Computed values

crystal  system  theory  remark  result
clean (111) facet of Cu  reaction [C4H9S]* + Cu(hfac)2 → hfac* + [C4H9S]Cu(hfac)* (Cu(hfac)2 = bis(hexafluoroacetylacetonato)copper) at a full inhibitor layer of butanethiol (bound by BuSH → C4H9S* + ½ H2; 6.1 per nm²), 1.48 nm² cell  rev-vdW-DF2//r2SCAN+rVV10  not checked against measurements; a higher saddle may lie on the way; a surface atom is drawn up, over an unknown barrier; an inhibitor lifts off the surface, over an unknown barrier; includes a rearrangement of the surface; the top may be a constrained point on the way into the layer  E_TS relative to the separated reactants 1.31 eV
clean (110) facet of Mo  reaction Hf(MeCp)2Me2 → Hf(MeCp)2Me* + Me* (Hf(MeCp)2Me2 = dimethylbis(methylcyclopentadienyl)hafnium), 1.12 nm² cell  optB88-vdW//r2SCAN+rVV10  r2SCAN+rVV10 missed its lab check on barriers; from a constrained structure, not a true saddle  E_TS relative to the separated reactants -1.21 eV
amorphous WO3 with 4.1 OH per nm² (a model of tungsten's native oxide)  reaction O-H* + HfCl4 → O-HfCl3* + HCl at a full inhibitor layer of 3-hexyne (bound by hexyne + H* → C6H11*; 2.7 per nm²), less one molecule per cell,, 1.46 nm² cell  HSE06-D3(BJ)//r2SCAN+rVV10  not checked against measurements; one patch of a glass that a learned potential made  E_TS relative to the separated reactants -0.33 eV; energy barrier with respect to the adsorbed state 0.60 eV; E_TS(inhibited) − E_TS(uninhibited), each at its best site 0.53 eV; overall reaction energy, separated reactants to separated products -0.09 eV
a-Si3N4 slab terminated by NH2 (4.3 nm⁻²) and NH (4.3 nm⁻²)  reaction [C6H5O]* + Ru(EtCp)2 → EtCp* + [C6H5O]Ru(EtCp) (Ru(EtCp)2 = bis(ethylcyclopentadienyl)ruthenium) at a full inhibitor layer of phenol (bound by phenol → C6H5O* + H*; 1.7 per nm²), less one molecule per cell,, 1.16 nm² cell  rev-vdW-DF2//r2SCAN+rVV10  not checked against measurements; from a constrained structure, not a true saddle; its edge-sharing tetrahedra may be unusually reactive; one patch of a glass that a learned potential made; the slab has a lower form  E_TS relative to the separated reactants 4.19 eV; energy barrier with respect to the adsorbed state 5.29 eV
bare W(110)  reaction Hf(NMe2)4 → C8H23HfN4* + H* (by C-H scission; Hf(NMe2)4 = tetrakis(dimethylamido)hafnium) at a full inhibitor layer of imidazole (bound by imidazole → C3H3N2* + ½ H2; 6.1 per nm²), less one molecule per cell,, 1.48 nm² cell  r2SCAN+rVV10  not checked against measurements; the inhibitors move aside, over an unknown barrier  E_TS relative to the separated reactants 0.56 eV; energy barrier with respect to the adsorbed state 1.77 eV; E_TS(inhibited) − E_TS(uninhibited), each at its best site 4.18 eV
ZnO(0001) (wurtzite, hydroxylated, bridging OH 5.6/nm²)  reaction [C6H5N]H* + Ru(EtCp)2 → [C6H5N]Ru(EtCp)* + EtCpH (Ru(EtCp)2 = bis(ethylcyclopentadienyl)ruthenium) at a full inhibitor layer of aniline (bound by aniline + OH* → C6H6N* + H2O; 4.9 per nm²), less one molecule per cell,, 1.44 nm² cell  r2SCAN+rVV10  not checked against measurements; from a constrained structure, not a true saddle; the polar slab has an unscreened field  E_TS relative to the separated reactants 5.77 eV; energy barrier with respect to the adsorbed state 6.50 eV
amorphous HfO2 with 6.7 OH per nm²  reaction [C6H5FN]* + HfCl4 → Cl* + [C6H5FN]HfCl3 at a full inhibitor layer of FC6H4NH2 (bound by FC6H4NH2 + OH* → C6H5NF* + H2O; 3.3 per nm²), 1.19 nm² cell  ωB97M-V//r2SCAN+rVV10  not checked against measurements; from a constrained structure, not a true saddle; one patch of a glass that a learned potential made; the constraint may raise the top  E_TS relative to the separated reactants -0.27 eV; energy barrier with respect to the adsorbed state 0.57 eV
clean TiN(100) surface  reaction Mo(cht)(CO)3 → Mo(cht)(CO)2* + CO* (Mo(cht)(CO)3 = tricarbonyl(cycloheptatriene)molybdenum) at a full inhibitor layer of 3-hexyne (bound by hexyne → C6H9* + ½ H2; 2.8 per nm²), 1.78 nm² cell  rev-vdW-DF2//r2SCAN+rVV10  not checked against measurements; from a constrained structure, not a true saddle  E_TS relative to the separated reactants 1.62 eV; energy barrier with respect to the adsorbed state 2.08 eV; E_TS(inhibited) − E_TS(uninhibited), each at its best site 2.21 eV
bare Ru(0001)  reaction Ru(tmm)(CO)3 → C7H5O3Ru* + H* (by C-H scission; Ru(tmm)(CO)3 = tricarbonyl(trimethylenemethane)ruthenium) at a full inhibitor layer of 1-octanethiol (bound by OctSH → C8H17S* + ½ H2; 5.7 per nm²), 1.57 nm² cell  rev-vdW-DF2//r2SCAN+rVV10  not checked against measurements; from a constrained structure, not a true saddle; the inhibitors move aside, over an unknown barrier  E_TS relative to the separated reactants 5.35 eV; energy barrier with respect to the adsorbed state 5.61 eV; E_TS(inhibited) − E_TS(uninhibited), each at its best site 8.39 eV
clean (0001) facet of Co  reaction Ru(tmm)(CO)3 → Ru(tmm)(CO)2* + CO* (Ru(tmm)(CO)3 = tricarbonyl(trimethylenemethane)ruthenium) at a full inhibitor layer of butanal (bound by butanal → C4H7O* + ½ H2; 6.1 per nm²), less one molecule per cell,, 1.47 nm² cell  optB88-vdW//r2SCAN+rVV10  not checked against measurements; from a constrained structure, not a true saddle; the inhibitors move aside, over an unknown barrier; the reference layer relaxed to a lower form; the top may be a constrained point on the way into the layer  E_TS relative to the separated reactants 2.14 eV; E_TS(inhibited) − E_TS(uninhibited), each at its best site 4.36 eV
methylated amorphous SiO2 (a model of SiOCH), with 2.8 Si-CH3 and 1.4 OH per nm²  reaction Ru(tmm)(CO)3 → Ru(tmm)(CO)2* + CO (Ru(tmm)(CO)3 = tricarbonyl(trimethylenemethane)ruthenium) at a full inhibitor layer of (tert-butyl)(dimethylamino)dimethylsilane (bound by SiMe2(tBu)(NMe2) + H* → SiC6H15* + C2H7N; 0.7 per nm²), 1.45 nm² cell  r2SCAN+rVV10  not checked against measurements; a spectator ligand has slipped on or left its metal; from a constrained structure, not a true saddle; one patch of a glass that a learned potential made; the constraint may raise the top; the slab may have a lower form; the true top may be higher  E_TS relative to the separated reactants 1.83 eV; energy barrier with respect to the adsorbed state 2.41 eV; E_TS(inhibited) − E_TS(uninhibited), each at its best site 0.63 eV
w-CoO(0001) with a bridging OH density of 5.7 × 10¹⁴ cm⁻² (Co native oxide model)  reaction O-[C6H11]* + Ru(EtCp)2 → O-Ru(EtCp)* + [C6H11]EtCp (Ru(EtCp)2 = bis(ethylcyclopentadienyl)ruthenium) at a full inhibitor layer of 3-hexyne (bound by hexyne + H* → C6H11*; 2.8 per nm²), 1.40 nm² cell  HSE06-D3(BJ)//r2SCAN+rVV10  not checked against measurements; from a constrained structure, not a true saddle  E_TS relative to the separated reactants 6.33 eV; energy barrier with respect to the adsorbed state 6.99 eV
native oxide of molybdenum, modeled as amorphous MoO3 with 4.1 OH per nm²  reaction Ru(EtCp)2 → C14H17Ru* + H* (by C-H scission; Ru(EtCp)2 = bis(ethylcyclopentadienyl)ruthenium) at a full inhibitor layer of butanethiol (bound by BuSH + OH* → C4H9S* + H2O; 4.1 per nm²), 1.46 nm² cell  r2SCAN+rVV10  not checked against measurements; a higher saddle may lie on the way; a surface atom is drawn up, over an unknown barrier; from a constrained structure, not a true saddle; its electronic state is in doubt; one patch of a glass that a learned potential made  E_TS relative to the separated reactants 1.28 eV; energy barrier with respect to the adsorbed state 2.19 eV; E_TS(inhibited) − E_TS(uninhibited), each at its best site 1.22 eV
amorphous TiO2 with 4.1 OH per nm²  reaction O-H* + TiCl4 → O-TiCl3* + HCl at a full inhibitor layer of acetylacetone (enol) (bound by Hacac + OH* → C5H7O2* + H2O; 2.0 per nm²), less one molecule per cell,, 1.46 nm² cell  optB88-vdW//r2SCAN+rVV10  not checked against measurements; one patch of a glass that a learned potential made  E_TS relative to the separated reactants -0.45 eV; energy barrier with respect to the adsorbed state 0.52 eV; E_TS(inhibited) − E_TS(uninhibited), each at its best site 0.54 eV; final-state energy with products adsorbed, relative to reactants at infinite separation -0.93 eV; overall reaction energy, separated reactants to separated products -0.53 eV
amorphous Al2O3 with 7.2 OH per nm²  reaction O-H* + MoO2(acac)2 → O-MoO2(acac)* + Hacac (MoO2(acac)2 = bis(acetylacetonato)dioxomolybdenum) at a full inhibitor layer of (dimethylamino)trimethylsilane (bound by SiMe3(NMe2) + H* → SiC3H9* + C2H7N; 2.7 per nm²), 1.11 nm² cell  ωB97M-V//r2SCAN+rVV10  not checked against measurements; from a constrained structure, not a true saddle; one patch of a glass that a learned potential made; the slab has a lower form; the true top may be higher  E_TS relative to the separated reactants 0.30 eV; energy barrier with respect to the adsorbed state 1.29 eV